Calculated properties

Calculations on NaScH4 [P4/mmm] with r²SCAN+rVV10 yield an enthalpy of formation of -0.41 eV/atom.